formula & space group & case & method & remark & result \\
\hline
Si-O scission by F⁻ (aqueous, HSQ cluster model SiH$_2$(OSiH$_3$)-OSiH$_3$) & - & 3 added explicit waters, c(etchant) = 1 mol/L, along the associative path & LC-ωPBE-D3(BJ)/SMD//B3LYP-D4 & this method missed its lab check; the change with temperature is unreliable; rough, as its top isn't a saddle & lg(k/s⁻¹) per bond from Eyring theory at 80 °C and c(etchant) = 1 mol/L -6.2 \\
B2 ScRu & - & - & GGA-PBEsol & not checked against measurements & ρ₀λ product (constant mean free path approximation) 6.14 ×10⁻¹⁶ Ω m² \\
V_O in amorphous In-Ga-Zn-O (In:Ga:Zn = 5:1:6 at. ratio) & - & per-site values, averaged & DD-PBE0 & a learned potential made the glass; not checked against measurements; leaves out sites that trap nothing, so probably too deep for the whole film; some of its traps are shallow in r2SCAN, and may ionise in a larger cell & E$_{CBM}$ - E(0/2+) 0.11 eV; energy of the conduction band minimum relative to the (+2/0) transition level, after any downhill hop at each charge -0.10 eV; (+2/0) level depth below E$_C$, both charge states fixed at one site 0.21 eV \\
interstitial hydrogen in amorphous Ga$_2$O$_3$ & - & model 4 (180 atoms/cell) & DD-PBE0 & a learned potential made the glass; not checked against measurements & conduction band minimum minus the (+1/-1) transition level from the lowest formation energy over sites in each charge state (only the hydride included for -1) 0.56 eV; energy of the conduction band minimum relative to the (+1/-1) transition level, between each charge state's most favourable site 0.56 eV \\
oxygen interstitial (O_i) in amorphous In-Zn oxide with In:Zn = 2:1 & - & site relaxing to a peroxide at q = 0, first O: d(O–Zn) = 2.08 Å, d(O–In) = 2.18, 2.44 Å, second O: d(O–In) = 2.26, 2.27 Å, E$_F$ = E$_{CBM}$, μ_O = ½E(O$_2$) & HSE06 & a learned potential made the glass; not checked against measurements, and a related check on crystals missed; one site in one model & formation energy of the defect in the 0 charge state 1.20 eV \\
amorphous In-Ga-Zn oxide (In:Ga:Zn = 2:1:1) & - & O atom (neighbours Zn at 1.94 Å (which has 4 O), Zn at 1.97 Å (4 O), In at 2.19 Å (5 O), In at 2.32 Å (6 O); 2.53 Å from the defect) at an O vacancy holding two H (charge +1; as two H on metals; the missing O was bonded to 1 In, 1 Ga and 2 Zn; nearest metals In at 1.8 Å, Zn at 2.2 Å, Zn at 2.2 Å, Ga at 2.3 Å and Zn at 3.5 Å) & HSE06 on r2SCAN geometries & a learned potential made the glass; the structure isn't a minimum in HSE06; this form is never the stable one in HSE06 & integrated s spin density within the atom's PAW sphere 0.004 electrons; p-orbital spin population in the atom's PAW sphere 0.129 electrons \\
Ru(0001) surface with a 1/4 ML p(2×2) oxygen adlayer in hcp hollow sites & - & I atom (bonded to 3 Ru of the surface; one of 3 alike) of reacted SiI4 (split into ISi (on O and Ru) and 3 × I (on Ru)), adsorbed at a surface density of 0.99 × 10¹⁴ per cm² & r2SCAN ΔSCF on r2SCAN+rVV10 geometries & not checked against measurements; other products may be lower & I 3d5/2 binding energy shift relative to I bonded to Si in gas-phase SiI$_4$ (work function of the adsorbate-free surface added) -1.63 eV; I 3d5/2 BE shift, initial-state part (adsorbate-free surface WF added, reference: I bonded to Si in gas-phase SiI$_4$) 1.09 eV; final-state component ΔE$_{final}$ of the I 3d5/2 shift from I bonded to Si in SiI$_4$ gas, after addition of the work function of the surface without adsorbate -2.72 eV \\
reaction Ti(C6H6)2* → Ti(C6H6)* + C6H6* on Si-terminated C54-TiSi2(111) precovered with 17.6 Si per nm² & - & cell cross-section 1.82 nm^2 & optB88-vdW//rev-vdW-DF2 & the same calculation in rev-vdW-DF2 missed its lab check on clean surfaces' barriers; the layer is metastable; DFT didn't follow the whole path & barrier height from the adsorbed reactant to the transition state 0.88 eV; transition-state energy referenced to the vapour-phase reactant -0.53 eV \\
Lu/Ta co-substituted Pca2₁ ZrO$_2$ (Lu on 12.5% of cation sites, Ta on 12.5% of cation sites) & - & zero stress, single Zr$_{24}$Lu$_4$Ta$_4$O$_{64}$ SQS, homogeneous polarization switching via the tetragonal phase & GGA-PBEsol & the same calculation in r2SCAN+rVV10 missed its lab check; real films switch at far lower fields & ideal coercive field from the steepest point of the switching energy profile, forward 11.1 MV/cm; backward intrinsic coercive field (maximum-slope estimate from the switching path) 11.3 MV/cm \\
single gas-phase pair of neutral Al and Au atoms & - & most stable electronic state found, E = 0 for the dissociated atoms & scalar-relativistic CCSD(T) & not checked against measurements & interatomic potential at 0.6 Å 836.0 eV; interatomic potential at 0.7 Å 496.8 eV; interatomic potential at 0.8 Å 308.9 eV; interatomic potential at 0.9 Å 196.4 eV; interatomic potential at 1 Å 124.7 eV; interatomic potential at 1.1 Å 78.68 eV \\
amorphous multicomponent oxide with In, Ga and Zn cations in a mole ratio of 5:1:3 & - & In atom (bonded to 4 O; to 5 O without the defect; 2.88 Å from the defect) at interstitial H (charge -1; as a hydroxyl; nearest metals Zn at 2.4 Å, Zn at 2.5 Å, In at 2.5 Å, In at 2.9 Å and In at 3.3 Å) & HSE06 on r2SCAN geometries & such values missed their lab check, which had only other elements; a learned potential made the glass; it may ionize in a larger cell; metals trap two of the electrons, and in HSE06 such forms are almost never as stable as charge +1; includes a lasting rearrangement of the glass & ¹¹⁵In nuclear quadrupole coupling constant (C_Q) -160 MHz \\
cubic scandium trialuminide & Pm-3m & vacancy-mediated Ru diffusion, substitutional on the Al site, paired with V_Al & RPBE on r2SCAN geometries & the same calculation in r2SCAN missed its lab check & extrinsic diffusion activation energy (fixed vacancy concentration) 1.85 eV \\